Simulation summary

When a neutral Hf-on-Zr antisite defect (HfZr) in HZO in Pc, #7 (24-atom supercell, referenced to the pure elements) is calculated with SevenNet-l3i5 (machine-learned potential), the E$_{f}$ is -0.60 eV.

When AlIn$_{3}$N$_{10}$Sc$_{6}$ in Amm2, #38 is calculated with DFT-PBE, the heat of formation is -1.09 eV/atom.

When rock salt magnesium sulfide(110) surface in Fm$\bar{3}$m, #225 (t$_{film}$ = 7.3 Å) is calculated with PW91, the ionization energy is 5.25 eV.

When an ultrathin sheet of BiS$_{4}$SbSn in R3m, #160 (2 monolayers) is calculated with rev-vdW-DF2 (remark: doubtful), the conduction band minimum below the vacuum level is 5.41 eV.

When AlIn$_{5}$O$_{12}$W in P1, #1 is calculated with DFT-PBEsol (remark: doubtful: it includes the strain energy of another functional's geometry), the formation energy referenced to the R$\bar{3}$ phases of In$_{6}$WO$_{12}$ and Al$_{6}$WO$_{12}$ is 21.73 meV atom⁻¹.

When a neutral vacancy on the Pt sublattice (VPt) in orthorhombic platinum silicide in Pnma, #62 (32-atom simulation cell) is calculated with DFT-PBEsol, the mean density of states in a window of roughly ±0.4 eV centred on E$_{F}$ is 0.262 states/eV per atom.

When Cd incorporated on the Al sublattice (CdAl) (site 3 of 3) in Al$_{3}$As$_{4}$Ga in R3m, #160 (site fraction 1/12) is calculated with DFT (LDA) (remark: doubtful), the M$_{tot}$ per cell is 0.383 μ_B and the highest spin magnetic moment among all atomic sites is 0.037 μ_B.

We ran hybrid DFT (HSE06) on the (11-20) surface of PbSb2O6-type CaSb2O6 in P-31m (8.0 Å film) and found that its calculated energy gap is 3.43 eV. Measurements on bulk CaSb2O6 (layered structure, P-31m) find a band gap of 3.6 eV.

We ran DFT (r2SCAN) on CoRh(10$\bar{1}$0) surface in R$\bar{3}$m, #166 (t$_{film}$ = 3.8 Å) and found that its workfunction is 4.65 eV.

When an ultrathin sheet of Janus PtSSe in P3m1, #156 (2 monolayers) is calculated with DFT (r2SCAN) (remark: doubtful), the ionization energy is 5.95 eV.

When As$_{3}$Ga$_{4}$InSb$_{2}$(010) surface in Cm, #8 (t$_{film}$ = 8.4 Å) is calculated with DFT-PBEsol, the avg. NN distance r$_{NN}$ is 2.509 Å, the separation of the film's two opposite outermost atomic planes is 7.079 Å and the minimum nearest-neighbour distance is 2.444 Å.

We ran BLYP on Cs4HFI2 in No. 65 and found that its arithmetic mean of the Voigt and Reuss shear moduli is 4.27 GPa, its Young's modulus (Voigt–Reuss–Hill average) is 11.39 GPa and its maximum zone-centre vibrational frequency of the computational cell is 643.4 cm-1.